Computed values

Ba4PtO6 (space group R-3c), electron carriers / r2SCAN + spin-orbit coupling / thermopower at 600 K for a doping level of 1e+18 cm⁻³ -767 μV K⁻¹ / thermopower at 600 K for a doping level of 1e+19 cm⁻³ -568 μV K⁻¹ / thermopower at 600 K for a doping level of 1e+20 cm⁻³ -369 μV K⁻¹ / thermopower at 600 K for a doping level of 1e+21 cm⁻³ -167 μV K⁻¹
CdC6O4Cl2·3H2O (space group C2/c), electron carriers / r2SCAN + spin-orbit coupling (remark: The undoped crystal's own electrons and holes change the coefficient by 10 μV/K or more up to 10¹⁸ per cm³ at 900 K, and the second set's often at heavier doping and lower temperature too. Those values hang on the gap, and on giving electrons and holes the same relaxation time. r2SCAN usually makes a gap too narrow. HSE06 gives these bands a gap of 2.11 eV; The electrons are so heavy that they may hop rather than move in bands, which the calculation assumes) / thermopower at 600 K for a doping level of 1e+18 cm⁻³ -728 μV K⁻¹ / thermopower at 600 K for a doping level of 1e+19 cm⁻³ -530 μV K⁻¹ / thermopower at 600 K for a doping level of 1e+20 cm⁻³ -331 μV K⁻¹ / thermopower at 600 K for a doping level of 1e+21 cm⁻³ -128 μV K⁻¹
layered LiCoO2, electron carriers / r2SCAN+U + spin-orbit coupling / thermopower at 600 K for a doping level of 1e+18 cm⁻³ -823 μV K⁻¹ / thermopower at 600 K for a doping level of 1e+19 cm⁻³ -625 μV K⁻¹ / thermopower at 600 K for a doping level of 1e+20 cm⁻³ -427 μV K⁻¹ / thermopower at 600 K for a doping level of 1e+21 cm⁻³ -236 μV K⁻¹
Zn2OS (space group I-42d), p-type transport / HSE06 + spin-orbit coupling / thermopower at 600 K for a doping level of 1e+18 cm⁻³ 701 μV K⁻¹ / thermopower at 600 K for a doping level of 1e+19 cm⁻³ 504 μV K⁻¹ / thermopower at 600 K for a doping level of 1e+20 cm⁻³ 312 μV K⁻¹ / thermopower at 600 K for a doping level of 1e+21 cm⁻³ 156 μV K⁻¹
Ba2Ca2Sb2S (space group I4/mmm), electron carriers / r2SCAN + spin-orbit coupling (remark: The undoped crystal's own electrons and holes change the coefficient by 10 μV/K or more up to 10¹⁸ per cm³ at 900 K, and the second set's often at heavier doping and lower temperature too. Those values hang on the gap, and on giving electrons and holes the same relaxation time. r2SCAN usually makes a gap too narrow. HSE06 gives these bands a gap of 0.88 eV) / thermopower at 600 K for a doping level of 1e+18 cm⁻³ -450 μV K⁻¹ / thermopower at 600 K for a doping level of 1e+19 cm⁻³ -259 μV K⁻¹ / thermopower at 600 K for a doping level of 1e+20 cm⁻³ -103 μV K⁻¹
Ba2Y2O5 (space group P4/mmm), p-type transport / r2SCAN + spin-orbit coupling / thermopower at 600 K for a doping level of 1e+18 cm⁻³ 706 μV K⁻¹ / thermopower at 600 K for a doping level of 1e+19 cm⁻³ 508 μV K⁻¹ / thermopower at 600 K for a doping level of 1e+20 cm⁻³ 315 μV K⁻¹ / thermopower at 600 K for a doping level of 1e+21 cm⁻³ 166 μV K⁻¹
HgGeSe (space group Pmn21), electrons / r2SCAN + spin-orbit coupling (remark: The undoped crystal's own electrons and holes change the coefficient by 10 μV/K or more up to 10¹⁹ per cm³ at 600 K and up to 10¹⁹ at 900 K, and the second set's often at heavier doping and lower temperature too. Those values hang on the gap, and on giving electrons and holes the same relaxation time. r2SCAN usually makes a gap too narrow. HSE06 gives these bands a gap of 0.45 eV) / thermopower at 600 K for a doping level of 1e+18 cm⁻³ -224 μV K⁻¹ / thermopower at 600 K for a doping level of 1e+19 cm⁻³ -298 μV K⁻¹ / thermopower at 600 K for a doping level of 1e+20 cm⁻³ -136 μV K⁻¹ / thermopower at 600 K for a doping level of 1e+21 cm⁻³ -59 μV K⁻¹
Sn2S3 (space group P21/m), electron carriers / HSE06 + spin-orbit coupling / thermopower at 600 K for a doping level of 1e+18 cm⁻³ -606 μV K⁻¹ / thermopower at 600 K for a doping level of 1e+19 cm⁻³ -410 μV K⁻¹ / thermopower at 600 K for a doping level of 1e+20 cm⁻³ -224 μV K⁻¹ / thermopower at 600 K for a doping level of 1e+21 cm⁻³ -91 μV K⁻¹
orthorhombic Y2W3O12, electron carriers / r2SCAN + spin-orbit coupling / thermopower at 600 K for a doping level of 1e+18 cm⁻³ -679 μV K⁻¹ / thermopower at 600 K for a doping level of 1e+19 cm⁻³ -481 μV K⁻¹ / thermopower at 600 K for a doping level of 1e+20 cm⁻³ -283 μV K⁻¹ / thermopower at 600 K for a doping level of 1e+21 cm⁻³ -95 μV K⁻¹
pyrochlore Y2Hf2O7, p-type transport / HSE06 + spin-orbit coupling / thermopower at 600 K for a doping level of 1e+18 cm⁻³ 752 μV K⁻¹ / thermopower at 600 K for a doping level of 1e+19 cm⁻³ 554 μV K⁻¹ / thermopower at 600 K for a doping level of 1e+20 cm⁻³ 359 μV K⁻¹ / thermopower at 600 K for a doping level of 1e+21 cm⁻³ 181 μV K⁻¹
AgMg2AlS4 (space group I-42m), p-type transport / r2SCAN + spin-orbit coupling / thermopower at 600 K for a doping level of 1e+18 cm⁻³ 781 μV K⁻¹ / thermopower at 600 K for a doping level of 1e+19 cm⁻³ 582 μV K⁻¹ / thermopower at 600 K for a doping level of 1e+20 cm⁻³ 384 μV K⁻¹ / thermopower at 600 K for a doping level of 1e+21 cm⁻³ 190 μV K⁻¹
Zn3Ti2O7 (space group Cmc21), p-type transport / r2SCAN + spin-orbit coupling / thermopower at 600 K for a doping level of 1e+18 cm⁻³ 834 μV K⁻¹ / thermopower at 600 K for a doping level of 1e+19 cm⁻³ 636 μV K⁻¹ / thermopower at 600 K for a doping level of 1e+20 cm⁻³ 439 μV K⁻¹ / thermopower at 600 K for a doping level of 1e+21 cm⁻³ 252 μV K⁻¹
Hg3BeTe4 (space group I-42m), p-type transport / r2SCAN + spin-orbit coupling (remark: The undoped crystal's own electrons and holes change the coefficient by 10 μV/K or more up to 10¹⁹ per cm³ at 600 K and up to 10¹⁹ at 900 K, and the second set's often at heavier doping and lower temperature too. Those values, of which some even have their sign reversed, hang on the gap, and on giving electrons and holes the same relaxation time. r2SCAN usually makes a gap too narrow. HSE06 gives these bands a gap of 0.60 eV) / thermopower at 600 K for a doping level of 1e+18 cm⁻³ 43 μV K⁻¹ / thermopower at 600 K for a doping level of 1e+19 cm⁻³ 320 μV K⁻¹ / thermopower at 600 K for a doping level of 1e+20 cm⁻³ 163 μV K⁻¹ / thermopower at 600 K for a doping level of 1e+21 cm⁻³ 54 μV K⁻¹
NdCuW2O8 (space group P-1), electrons / r2SCAN + spin-orbit coupling / thermopower at 600 K for a doping level of 1e+18 cm⁻³ -693 μV K⁻¹ / thermopower at 600 K for a doping level of 1e+19 cm⁻³ -495 μV K⁻¹ / thermopower at 600 K for a doping level of 1e+20 cm⁻³ -298 μV K⁻¹ / thermopower at 600 K for a doping level of 1e+21 cm⁻³ -117 μV K⁻¹
LiMnO4·3H2O (space group P63mc), electrons / r2SCAN + spin-orbit coupling (remark: The electrons are so heavy that they may hop rather than move in bands, which the calculation assumes) / thermopower at 600 K for a doping level of 1e+18 cm⁻³ -897 μV K⁻¹ / thermopower at 600 K for a doping level of 1e+19 cm⁻³ -699 μV K⁻¹ / thermopower at 600 K for a doping level of 1e+20 cm⁻³ -500 μV K⁻¹ / thermopower at 600 K for a doping level of 1e+21 cm⁻³ -301 μV K⁻¹
MgPdF6 (space group P-31c), p-type transport / HSE06 + spin-orbit coupling (remark: The holes are so heavy that they may hop rather than move in bands, which the calculation assumes) / thermopower at 600 K for a doping level of 1e+18 cm⁻³ 829 μV K⁻¹ / thermopower at 600 K for a doping level of 1e+19 cm⁻³ 630 μV K⁻¹ / thermopower at 600 K for a doping level of 1e+20 cm⁻³ 432 μV K⁻¹ / thermopower at 600 K for a doping level of 1e+21 cm⁻³ 232 μV K⁻¹
ThTi2O6 (space group C2/c), holes / HSE06 + spin-orbit coupling / thermopower at 600 K for a doping level of 1e+18 cm⁻³ 804 μV K⁻¹ / thermopower at 600 K for a doping level of 1e+19 cm⁻³ 606 μV K⁻¹ / thermopower at 600 K for a doping level of 1e+20 cm⁻³ 408 μV K⁻¹ / thermopower at 600 K for a doping level of 1e+21 cm⁻³ 212 μV K⁻¹
2-MnP4 (space group P-1), p-type transport / r2SCAN + spin-orbit coupling (remark: The undoped crystal's own electrons and holes change the coefficient by 10 μV/K or more up to 10¹⁸ per cm³ at 600 K and up to 10²⁰ at 900 K, and the second set's often at heavier doping and lower temperature too. Those values, of which some even have their sign reversed, hang on the gap, and on giving electrons and holes the same relaxation time. r2SCAN usually makes a gap too narrow. HSE06 gives these bands a gap of 1.52 eV) / thermopower at 600 K for a doping level of 1e+18 cm⁻³ 436 μV K⁻¹ / thermopower at 600 K for a doping level of 1e+19 cm⁻³ 511 μV K⁻¹ / thermopower at 600 K for a doping level of 1e+20 cm⁻³ 324 μV K⁻¹ / thermopower at 600 K for a doping level of 1e+21 cm⁻³ 162 μV K⁻¹
Ba2Lu2O5 (space group P4/mmm), electron carriers / HSE06 + spin-orbit coupling / thermopower at 600 K for a doping level of 1e+18 cm⁻³ -538 μV K⁻¹ / thermopower at 600 K for a doping level of 1e+19 cm⁻³ -342 μV K⁻¹ / thermopower at 600 K for a doping level of 1e+20 cm⁻³ -159 μV K⁻¹ / thermopower at 600 K for a doping level of 1e+21 cm⁻³ -49 μV K⁻¹
Ca3Ga2P4 (space group C2/c), p-type transport / HSE06 + spin-orbit coupling / thermopower at 600 K for a doping level of 1e+18 cm⁻³ 465 μV K⁻¹ / thermopower at 600 K for a doping level of 1e+19 cm⁻³ 271 μV K⁻¹ / thermopower at 600 K for a doping level of 1e+20 cm⁻³ 113 μV K⁻¹
tetragonal Zn2TiO4, p-type transport / HSE06 + spin-orbit coupling / thermopower at 600 K for a doping level of 1e+18 cm⁻³ 789 μV K⁻¹ / thermopower at 600 K for a doping level of 1e+19 cm⁻³ 591 μV K⁻¹ / thermopower at 600 K for a doping level of 1e+20 cm⁻³ 393 μV K⁻¹ / thermopower at 600 K for a doping level of 1e+21 cm⁻³ 198 μV K⁻¹
Sr(OH)Cl·4H2O (space group P-1), p-type transport / r2SCAN + spin-orbit coupling (remark: The holes are so heavy that they may hop rather than move in bands, which the calculation assumes) / thermopower at 600 K for a doping level of 1e+18 cm⁻³ 826 μV K⁻¹ / thermopower at 600 K for a doping level of 1e+19 cm⁻³ 628 μV K⁻¹ / thermopower at 600 K for a doping level of 1e+20 cm⁻³ 429 μV K⁻¹ / thermopower at 600 K for a doping level of 1e+21 cm⁻³ 231 μV K⁻¹
BiIn3S6 (space group P21/m), p-type transport / HSE06 + spin-orbit coupling / thermopower at 600 K for a doping level of 1e+18 cm⁻³ 668 μV K⁻¹ / thermopower at 600 K for a doping level of 1e+19 cm⁻³ 470 μV K⁻¹ / thermopower at 600 K for a doping level of 1e+20 cm⁻³ 273 μV K⁻¹ / thermopower at 600 K for a doping level of 1e+21 cm⁻³ 112 μV K⁻¹
C8H10K4O13 (space group C2), holes / HSE06 + spin-orbit coupling (remark: The holes are so heavy that they may hop rather than move in bands, which the calculation assumes) / thermopower at 600 K for a doping level of 1e+18 cm⁻³ 756 μV K⁻¹ / thermopower at 600 K for a doping level of 1e+19 cm⁻³ 557 μV K⁻¹ / thermopower at 600 K for a doping level of 1e+20 cm⁻³ 359 μV K⁻¹ / thermopower at 600 K for a doping level of 1e+21 cm⁻³ 160 μV K⁻¹